Computed values

When PbSnSSe (Amm2) (-2% uniaxial strain along [100]) is calculated with GLLB-SC (remark: doubtful), the directional harmonic mean hole mass ⟨1/m$_{h}$*⟩⁻¹ is 0.182 m0. When CdCl2-type CdBr2 (R-3m) is calculated with PBE+D3(BJ), the single-crystal elastic constant C33 is 21.82 GPa, the single-crystal elastic constant C44 is 5.51 GPa and the VRH Poisson's ratio is 0.292. When RbLuAsI (#160) (at 4 gigapascals) is calculated with DFT (r2SCAN), the average electron effective mass is 0.64 m0. When δ-TiH2 (Fm-3m) is calculated with DFT (LDA) (remark: without LO-TO splitting), the highest Γ-point phonon frequency is 1342 1/cm. We ran DFT (PBE) on Li$_{2}$TaNbO$_{6}$ (#25) and found that its longest Nb–neighbour distance in the first coordination sphere is 2.000 angstrom. When Al$_{2}$AsSb (#115) is calculated with DFT (PBEsol), the enthalpy of formation is -0.24 eV/atom. We ran MACE-MPA-0 (machine-learned potential) on TiNbS$_{4}$ (#115) and found that its softest optical mode frequency at q = 0 (negative if unstable) is 51.21 1/cm. When Sr$_{2}$BiTaO$_{6}$ (#148) (+3% (0001) biaxial strain, out-of-plane dimension fixed) is calculated with hybrid DFT (HSE06), the computed direct band gap is 3.360 eV.